Calculated properties

a shorted capacitor of polar (Pca21) Hf0.5Zr0.5O2 (001) between W(110) electrodes, 8 cation planes thick, ordered alloy, bcc W strained to fit the film, abrupt single-domain model, polarization counted from cubic fluorite, with Ti in place of all the outermost cations at its top interface, polarized away from the top interface, at the interface that the polarization points away from by r2SCAN+rVV10 (remark: not checked against measurements; the film reconstructed here) -> O(film)–W(electrode) contacts per unit interface area 20.2 per nm², shortest O(film)–W(electrode) distance 2.02 angstrom, mean contact distance between the film's oxygen and the electrode's tungsten atoms 2.14 angstrom, Ti(film)–W(electrode) contacts per unit interface area 21.5 per nm², shortest Ti(film)–W(electrode) distance 2.84 angstrom, mean contact distance between the film's titanium and the electrode's tungsten atoms 3.28 angstrom